Calculated properties

MnPd3Zn2 (P2/m)
functional: r2SCAN
calculated E_gap: 0.0 eV

InAlI3 (P2_1/c)
functional: HSE06
calculated E_gap: 3.1 eV

BaLa2O4 (Pnma)
functional: HSE06
calculated E_gap: 4.5 eV

KSc21B24Sb6N6 (P-62m)
functional: PBEsol
calculated E_gap: 0.0 eV